With DFT-PBEsol, we obtain for a (110)-oriented surface of NaAgCl2 (P4/mmm, no. 123) (film thickness 8.3 Å) a conduction band minimum below the vacuum level of 3.69 eV.
With hybrid DFT (HSE06), we obtain for the (001) surface of LiGaO2 (I41/amd) (10.7 Å film) a conduction band minimum below the vacuum level of 3.50 eV.